| Compound | Symmetry | Case | Functional | Remark | Result |
|---|---|---|---|---|---|
| Nb<sub>4</sub>N<sub>3</sub> | No. 139 | Re on the Nb site (Re<sub>Nb</sub>), the lowest of the inequivalent sites, rich limits set by the pure elements or spontaneous vacancies, ignoring other compounds | r²SCAN | not checked against measurements | solution energy (Nb-rich, Re from bulk Re) 2.14 eV; solution energy (N-rich, Re from bulk Re) 0.51 eV |
| interstitial Ag impurity in hydrogenated silicon carbonitride dielectric (amorphous SiCN:H, [H] = 39 at.%) | - | charge +1, Fermi level at mid-gap, mean over cells' lowest sites | r²SCAN | not checked against measurements; the glass is a bond-switching model; the glass settled further in some cells | solution energy (against bulk Ag) 2.21 eV; solution energy (against a free Ag atom) -0.66 eV |
| interstitial Co in amorphous TiSi<sub>2</sub>O<sub>6</sub> | - | charge +3, Fermi level at mid-gap, mean over cells' lowest sites | PBEsol on r²SCAN geometries | not checked against measurements; a learned potential made the glass | solution energy (against bulk Co) 2.98 eV; solution energy (against a free Co atom) -2.85 eV |
| added Ir atom in hydrogenated amorphous silicon carbide with 42% H (SiC:H) | - | charge -1, Fermi level at mid-gap, mean over cells' lowest sites | r²SCAN | not checked against measurements; the glass is a bond-switching model | solution energy (against bulk Ir) 0.58 eV; solution energy (against a free Ir atom) -6.53 eV |